DFT results

Formula & Symmetry & Case & Method & Remark & Result \\
\hline
Pd$_3$Ag$_5$ & #65 & - & r2SCAN+rVV10, from the optical spectrum & - & plasma energy of the free electrons 6.74 eV \\
MnPd$_7$ & #225 & - & r2SCAN+rVV10 & - & largest atomic moment 4.26 μB; magnetisation 0.67 T; size of the spin polarisation at Fermi level 65 %; lead of parallel spins over the best other order 43 meV per magnetic atom \\
Fe$_6$RhGe & #123 & - & DFT-r2SCAN & - & bulk modulus 161 GPa \\
Zn$_2$MoO$_4$(SO$_3$) & #4 & - & DFT-r2SCAN & - & shear modulus 26 GPa; Young's modulus 67 GPa \\
Bi$_2$SnTe$_4$ & #166 & temperature: 600, bands: hse06, doping: 20 & Boltzmann transport in two models of scattering (r2SCAN's bands fitted to HSE06's, with spin-orbit coupling) & - & two-signed Seebeck coefficient at 600 K 0.0 μV/K \\
cuspidine-type Nd$_4$Al$_2$O$_9$ & - & - & DFT-r2SCAN & - & density 5.68 g/cm³; energy above competing phases 23 meV/atom \\
YMoB$_4$ & #55 & - & perturbation theory (r2SCAN) & - & electronic permittivity, as AMSET was given it 30.1 \\
Ca$_2$PF & #62 & temperature: 300, grain: 20 & Boltzmann equation in PET-MAD, on a structure that the potential relaxed and DFT didn't & - & share of the lattice thermal conductivity that is tunnelling between modes at 300 K by the Boltzmann equation in a learned potential 10.77 %; share of the heat-carrying phonons' scattering that is by four-phonon collisions at 300 K by the Boltzmann equation in a learned potential 9.6 %; free path beyond which half of the heat is carried at 300 K by the Boltzmann equation in a learned potential 8.9 nm; lattice thermal conductivity along a at 300 K by the Boltzmann equation in a learned potential 3.54 W/(m K); lattice thermal conductivity along b at 300 K by the Boltzmann equation in a learned potential 4.26 W/(m K); lattice thermal conductivity along c at 300 K by the Boltzmann equation in a learned potential 2.82 W/(m K) \\
KNa2P & Pmmn & - & HSEsol & - & volume 27 Å³/atom \\
KNaLaNbO5 & P4/nmm & (001) surface & DFT-r2SCAN & may be polar & surface energy 1.4 J/m2 \\
pyrite-type ZnSe$_2$ & - & (201) facet & r2SCAN+rVV10 & - & surface energy 0.5 J/m2 \\
Ca$_3$NF$_3$ & #221 & (100) facet & r2SCAN+rVV10 & - & surface energy 0.7 J/m2 \\